DFT-r2SCAN run on Co3Pt2Ni4 in C2/m, (110)-oriented surface, 9.7 Å film finished: net magnetization = 1.09 Bohr magnetons per atom
DFT-r2SCAN run on YTi2Ru3 in P4/mmm, (110)-oriented surface, 4.4 Å film finished: mean distance to the closest neighbouring atom = 2.520 Å, slab thickness between the outermost nuclei = 2.703 Å, shortest interatomic distance = 2.416 Å
MACE-MPA-0 (machine-learned potential) run on Au6CuInSn8 in P-3m1, Al-for-Sn substitution (Al_{Sn}) (site 2 of 4), 1 in 24 finished: substitution energy = -0.08 eV
DFT-HSE06 run on YAgSSe in P21 finished: calculated band gap Eg = 1.94 eV
HSE12+SOC run on calcium pyrotantalate in C2/m, (110)-oriented surface, 5.4 Å film finished: calculated band gap Eg = 5.88 eV
DFT-PBEsol run on TiSbTe in C2/m, neutral Sb vacancy, 30-atom cell finished: density of states within about 0.4 eV of the Fermi energy = 0.433 states/eV per atom
MS0 run on KNaLaNbO5 in P4/nmm, (100)-oriented surface, 5.8 Å film finished: ionisation energy = 5.18 eV
DFT-r2SCAN run on GaAlNP in Pmn21 finished: ΔEf = -0.55 eV atom⁻¹
PET-MAD-S 1.6 (machine-learned potential) run on TiWN in I41md finished: lowest optical phonon frequency at Γ (imaginary shown as negative) = 132.8 cm^-1
DFT-HSE06 run on TaNbWCo9 in Amm2, neutral W antisite on the Co site (W_{Co}) (next to 8 Co, 2 Nb, 1 Ta and 1 W), 24-atom cell finished: density of states within about 0.4 eV of the Fermi energy = 0.439 states/eV per atom
DFT-r2SCAN run on Sc6Ag5Cu in Immm, neutral Sc-site vacancy (V_{Sc}) (next to 6 Ag, 2 Cu and 6 Sc), 24-atom cell finished: mean outward relaxation of the nearest neighbours around the defect = 0.047 Å, maximum host-atom displacement = 0.917 Å
DFT-PBEsol run on Hf6ZrNbN8 in Cm, neutral N-site vacancy (V_{N}) (site 7 of 8), 48-atom cell finished: density of states within about 0.4 eV of the Fermi energy = 0.320 states/eV per atom